Simulation summary

wurtzite AlN (P63mc, No. 186), nearest-neighbor Zr_Al–Ga_Al pair, charge 0, spin 1/2, about Cs symmetry, nucleus: Al with 4 N at 1.85 to 1.90 Å, 3.21 Å from the atom with the most spin, mean of 2 alike by HSE06 (remark: the sign means little, as η is near 1) → quadrupole coupling eQVzz/h of ²⁷Al 2.28 MHz, field-gradient asymmetry η 0.94